Calculated properties

r²SCAN+rVV10 run on rhombohedral GeTe (space group #166), isolated sheet, 4 layers finished: average DOS within approximately ±0.2 eV of the Fermi level = 0.042 states/eV per atom
HSE06 run on monoclinic Ag2Al(010) (space group #11), 7.5 Å film finished: average DOS within approximately ±0.2 eV of the Fermi level = 0.227 states/eV per atom
MS-B86bl run on tetragonal Ir8Pt (space group #139) finished: average DOS within approximately ±0.2 eV of the Fermi level = 1.001 states/eV per atom
r²SCAN run on TiPd3Zn2 (space group P4/mmm) finished: average DOS within approximately ±0.2 eV of the Fermi level = 0.381 states/eV per atom, near-EF spin polarization = 21.39 %, highest spin moment of any atom = 0.668 μB
rev-vdW-DF2 run on tetragonal TiW2(101) (space group #139), 11.9 Å film finished: average DOS within approximately ±0.2 eV of the Fermi level = 0.903 states/eV per atom
SCAN+rVV10 run on tetragonal TaWAu(100) (space group #129), 6.6 Å film finished: average DOS within approximately ±0.2 eV of the Fermi level = 0.692 states/eV per atom
LDA run on C54-TiSi2(110), 8.2 Å film finished: average DOS within approximately ±0.2 eV of the Fermi level = 0.603 states/eV per atom
PBEsol run on InSnBi, (100)-oriented slab, about 9 Å thick (remark: doubtful) finished: average DOS within approximately ±0.2 eV of the Fermi level = 0.503 states/eV per atom
PBEsol run on tetragonal Mg3Ge2(101) (space group #96), 9.9 Å film finished: average DOS within approximately ±0.2 eV of the Fermi level = 0.340 states/eV per atom
rev-vdW-DF2 run on orthorhombic FeCoPBr (space group #25) finished: average DOS within approximately ±0.2 eV of the Fermi level = 0.696 states/eV per atom, mean Fermi velocity ⟨vF⟩ = 2.238 10⁵ m/s
PBEsol run on tetragonal PtPd4Cu4(001) (space group #139), 7.4 Å film (remark: doubtful) finished: average DOS within approximately ±0.2 eV of the Fermi level = 0.923 states/eV per atom
r²SCAN run on tetragonal Ba4Mg5La(110) (space group #123), 11.8 Å film (remark: doubtful) finished: average DOS within approximately ±0.2 eV of the Fermi level = 1.130 states/eV per atom
PBEsol run on tetragonal ZrWCoSi2(100) (space group #119), 3.7 Å film finished: average DOS within approximately ±0.2 eV of the Fermi level = 0.870 states/eV per atom, highest spin moment of any atom = 0.000 μB
MS1 run on tetragonal Ba2Zn(110) (space group #139), 14.3 Å film finished: average DOS within approximately ±0.2 eV of the Fermi level = 1.082 states/eV per atom
HSE06 run on tetragonal CoPtNi2(100) (space group #119), 7.2 Å film (remark: doubtful: the run may have ended in a false, metastable or unconverged electronic or spin state) finished: average DOS within approximately ±0.2 eV of the Fermi level = 0.204 states/eV per atom, near-EF spin polarization = 7.21 %, highest spin moment of any atom = 2.419 μB
r²SCAN run on Co5Pd (space group P-3m1), (10-10) surface, 6.6 Å film finished: average DOS within approximately ±0.2 eV of the Fermi level = 0.878 states/eV per atom, near-EF spin polarization = -66.66 %, highest spin moment of any atom = 2.173 μB
HSE06 run on hexagonal Hf6AgSb2(10-10) (space group #189), 20.0 Å film finished: average DOS within approximately ±0.2 eV of the Fermi level = 0.570 states/eV per atom
HSEsol run on tetragonal CrPd4(001) (space group #87), 3.9 Å film (remark: not the ground state) finished: average DOS within approximately ±0.2 eV of the Fermi level = 0.365 states/eV per atom, near-EF spin polarization = 29.04 %, highest spin moment of any atom = 3.661 μB
r²SCAN run on tetragonal Sc5Pt4Zn(110) (space group #123), 9.4 Å film finished: average DOS within approximately ±0.2 eV of the Fermi level = 0.611 states/eV per atom
PBEsol run on tetragonal CaPtCuGa2 (space group #129) finished: average DOS within approximately ±0.2 eV of the Fermi level = 0.412 states/eV per atom
HSE06 run on tetragonal V4MoMn5(110) (space group #123), 8.1 Å film finished: average DOS within approximately ±0.2 eV of the Fermi level = 0.474 states/eV per atom
PBEsol run on trigonal Hf2VN3 (space group #164) (remark: doubtful) finished: average DOS within approximately ±0.2 eV of the Fermi level = 0.479 states/eV per atom, Hill shear modulus = 169.2 GPa, modulus of elasticity (Hill average) = 424.1 GPa, elastic stiffness coefficient c11 = 490.7 GPa, elastic stiffness coefficient c12 = 155.1 GPa, elastic stiffness coefficient c13 = 206.5 GPa
HSE06 run on triclinic SnHgS2(110) (space group #2), 9.2 Å film finished: average DOS within approximately ±0.2 eV of the Fermi level = 0.134 states/eV per atom
PBEsol run on Hf6CuTe2, (10-10)-oriented slab, about 13 Å thick (on the ordered crystal's own axes) finished: average DOS within approximately ±0.2 eV of the Fermi level = 1.040 states/eV per atom